| Crystal | Space group | Case | Functional | Remark | Result |
|---|---|---|---|---|---|
| bare Si(100), with buckled dimers (p(2×2)) | - | N atom (bonded to 2 C and Sn, and to Si of the surface) of intact adsorbed Sn(NMe2)4, coverage 0.85 per nm² | HSE06 ΔSCF on r2SCAN+rVV10 geometries | its lab check passed, but had no case like this; at best metastable, as a reacted form is lower | N 1s binding energy (referenced to the vacuum level of the adsorbate-free surface, calibrated to one measured line) 404.78 eV |
| gas-phase reaction WF5 → WF4 + F | - | - | a collision-limit estimate on r2SCAN-D4//PBE0-D3(BJ) | not checked against measurements | maximum possible log10 k∞ at 200 °C, k∞ in s⁻¹ -35.8; maximum possible log10 k∞ at 300 °C, k∞ in s⁻¹ -26.7; maximum possible log10 k∞ at 400 °C, k∞ in s⁻¹ -20.3 |
| amorphous Si3N4 | - | reaction Si-N + H2S → Si-SH + H-N of one molecule with one Si-N bond, at one 1.74 Å bond picked as typical, with the attacked Si bonded to 4 N, and the leaving N to 3 Si at angles of 109° and 130° to the bond | rev-vdW-DF2 on r2SCAN+rVV10 geometries | the same calculation in r2SCAN+rVV10 missed its lab check on reaction energies; a learned potential made the glass; other bonds change too; the attacked bond doesn't fully break | reaction energy relative to the gas-phase molecule and the pristine glass (negative = exothermic) 2.48 eV |
| clean In2O3(111), bixbyite (D5_3) structure | - | ligand transfer O* + TiF4 → O-TiF3* + F*, which hands F to a top In atom (originally bonded to 5 O), 1.78 nm² slab cell | rev-vdW-DF2//r2SCAN+rVV10 | not checked against measurements | ΔE_ads before reaction (negative if bound) -1.40 eV |
| amorphous HfO2 surface at a coverage of 6.7 OH per nm² | - | Mo atom (bonded to O and 4 Cl, and to O of the surface) of intact adsorbed MoOCl4, adsorbed at a surface density of 0.84 × 10¹⁴ per cm² | r2SCAN on r2SCAN+rVV10 geometries | one small patch, and a learned potential made the glass; at best metastable, as a reacted form is lower; a bond of the surface opens | net Bader charge of the molybdenum atom in the ground state 2.49 e |
| *MoCl4 → *MoCl3 + *Cl over Mo(111) | - | - | RPBE//rev-vdW-DF2 | it probably has a faster way to split; the saddle is mainly another motion than the bond's breaking; further bonds break past the saddle | energy barrier for the surface reaction from the adsorbed initial state 0.11 eV; Ea,app (from the gas-phase reactant) -3.69 eV |
| wurtzite ZnO | P63mc | Ag on Zn's site next to a vacancy of O, charge +1 | r2SCAN | such values missed their lab check, which had only other elements | ΔEB(Zn 2p) relative to the perfect crystal (initial state, mean of 2 atoms 2.6 Å from the defect centre) 1.63 eV; initial-state Zn 2p core-level binding energy shift relative to the pristine crystal for an atom 2.7 Å from the defect center 1.52 eV; initial-state Zn 2p core-level binding energy shift relative to the pristine crystal for an atom 3.1 Å from the defect center 0.31 eV |
| 4H-SiC | No. 186 | V_Si, 4H structure, h site of the Si sublattice, defect charge +2, scattering by free carriers omitted, mean over directions | HSE06 (partly with r2SCAN force constants) + T-matrix and Boltzmann transport | the same calculation in r2SCAN missed its lab check on dopants that give free carriers; the defect's scattering is probably a little low; the change in the bonds probably reaches beyond the atoms calculated; from a small supercell, whose images affect the defect strongly; a lower structure may have been missed; this charge state may not be the stable one | defect concentration at which κ_latt(300 K) is 10% below its defect-free value 2e+18 cm⁻³; defect concentration at which κ_latt(300 K) is 50% below its defect-free value 2.7e+19 cm⁻³ |